According to r²SCAN, the Nb_{Hf}–Lu_{Hf} pair in baddeleyite-type hafnium oxide (charge 0, atom: O with 1 Nb at 1.89 Å, 1 Hf at 2.18 Å and 1 Lu at 2.21 Å, 1.9 Å from the defect) has a Bader charge of O (ground state) of -1.21 e and a change in the Bader charge of O (from the perfect crystal) of 0.09 e.